compound & case & method & remark & result \\
\hline
Ruddlesden-Popper phase Ba₄Zr₃O₁₀ & (001) film at 0% biaxial strain, space group Cmce, the ideal Ruddlesden-Popper cell's axes a ≤ b, single domain at 0 K and fixed strain & PBEsol & not checked against measurements; its symmetry isn't settled & average static permittivity ⟨εs⟩ 45.7; static εr perpendicular to the film surface 30.3; zero-frequency relative permittivity along a 53.4; static dielectric constant along b 53.4; static dielectric constant along c 30.3 \\
Ba-doped m-Hf₀.₇₅Zr₀.₂₅O₂ (P21/c), 6.25 cat% Ba, with 3.12% compensating O vacancies & cell and ions relaxed to zero stress, single Hf₂₃Zr₇Ba₂O₆₂ SQS cell & LDA & - & mean static relative permittivity at constant strain 18.3; smallest principal value of εr^S (static) 15.2; intermediate principal clamped static permittivity ε^S 19.7; maximum principal value of the clamped static dielectric tensor (constant strain) 20.1 \\
Tb-doped m-ZrO₂ (P21/c), 18.8 cat% Tb, with 4.69% compensating O vacancies & cell and ions relaxed to zero stress, single Zr₂₆Tb₆O₆₁ SQS cell & HSE06 & - & mean static relative permittivity at constant strain 18.8; smallest principal value of εr^S (static) 16.7; intermediate principal clamped static permittivity ε^S 19.3; maximum principal value of the clamped static dielectric tensor (constant strain) 20.4 \\
Sb-doped rutile TiO₂ (4 Sb on Ti sites and 1 Ti vacancy per 16 formula units) & lowest-energy arrangement among those sampled, no residual stress, space group C2/m, a ≤ b on the ideal rutile lattice, single domain, 0 K, constant-strain conditions & PBEsol & the same calculation in r2SCAN+rVV10 missed its lab check; the rutile cell can't hold a distortion that may lower it; a very soft mode makes the permittivity uncertain along one axis; functionals disagree over twofold along one direction; undoped rutile TiO2 comes out much too soft & average static permittivity ⟨εs⟩ 247; zero-frequency relative permittivity along a 320; static dielectric constant along b 349; static dielectric constant along c 71.8 \\
Eu-doped polar orthorhombic HfO₂ (Pca2₁) with Eu on 18.8% of cation sites and charge-compensating vacancies on 4.69% of O sites & cell and ions relaxed to zero stress, single Hf₂₆Eu₆O₆₁ SQS cell & r²SCAN+rVV10 & the polar phase is strongly distorted; a more distorted form of the stress-free polar phase is lower & mean static relative permittivity at constant strain 25.1; static dielectric tensor component ε11 at fixed strain, with 1 along the long axis a 21.8; clamped static relative permittivity along b 23.6; ε33^S (static, polar axis c) 30.0 \\
P21/c HfO₂ with 3.12% of the cations replaced by Sr and 3.12% by Mo & cell and ions relaxed to zero stress, single Hf₃₀SrMoO₆₄ SQS cell & LDA & - & mean static relative permittivity at constant strain 18.5; smallest principal value of εr^S (static) 14.9; intermediate principal clamped static permittivity ε^S 19.3; maximum principal value of the clamped static dielectric tensor (constant strain) 21.2 \\
Hf₀.₅Zr₀.₅O₂ in the polar orthorhombic Pca2_1 structure with S substituted on 1.56% of the anion sites & cell and ions relaxed to zero stress, single Hf₁₆Zr₁₆O₆₃S SQS cell & r²SCAN+rVV10 & - & mean static relative permittivity at constant strain 23.4; static dielectric tensor component ε11 at fixed strain, with 1 along the long axis a 20.6; clamped static relative permittivity along b 25.3; ε33^S (static, polar axis c) 24.2 \\
polar orthorhombic (Pca21) HfO₂ with Sr on 6.25% of the cation sites and Mo on 6.25% of the cation sites & cell and ions relaxed to zero stress, single Hf₂₈Sr₂Mo₂O₆₄ SQS cell & LDA & - & mean static relative permittivity at constant strain 24.3; static dielectric tensor component ε11 at fixed strain, with 1 along the long axis a 21.3; clamped static relative permittivity along b 27.0; ε33^S (static, polar axis c) 24.6 \\
Tm-doped polar orthorhombic Hf₀.₅Zr₀.₅O₂ (Pca2₁) with Tm on 6.25% of cation sites and charge-compensating vacancies on 1.56% of O sites & cell and ions relaxed to zero stress, single Hf₁₅Zr₁₅Tm₂O₆₃ SQS cell & r²SCAN+rVV10 & - & mean static relative permittivity at constant strain 22.7; static dielectric tensor component ε11 at fixed strain, with 1 along the long axis a 19.7; clamped static relative permittivity along b 23.9; ε33^S (static, polar axis c) 24.4 \\
a (100) superlattice of anatase TiO2 and HfO2 & 3 and 1 cation planes in turn, stress-free, space group P21/m, the ideal anatase cell's axes, single domain at 0 K and fixed strain & PBEsol & the same calculation in r2SCAN+rVV10 missed its lab check & average static permittivity ⟨εs⟩ 64.4; ε⊥(ω = 0) normal to the layers 93.2; zero-frequency relative permittivity along a 93.1; static dielectric constant along b 73.7; static dielectric constant along c 26.5 \\
HfO₂ in the tetragonal P42/nmc phase with 3.12% anion-site C substitution and compensating vacancies on 3.12% of the O sites & Hf₃₂C₂O₆₀ cell at its equilibrium lattice parameters & HSE06 & the same calculation in r2SCAN+rVV10 missed its lab check; the tetragonal cell is distorted, and is tetragonal only on average & mean static relative permittivity at constant strain 40.9; smallest principal value of εr^S (static) 21.9; intermediate principal clamped static permittivity ε^S 45.5; maximum principal value of the clamped static dielectric tensor (constant strain) 55.4 \\
polar orthorhombic (Pca21) HfO2 with Y on 9.38% of the cation sites and V on 9.38% of the cation sites & stress-free, one quasi-random Hf26Y3V3O64 cell & PBEsol & the cell is held, and may deform if free; linear only in small fields; functionals disagree widely & mean static relative permittivity at constant strain 116.1; static dielectric tensor component ε11 at fixed strain, with 1 along the long axis a 98.3; clamped static relative permittivity along b 111.3; ε33^S (static, polar axis c) 138.8 \\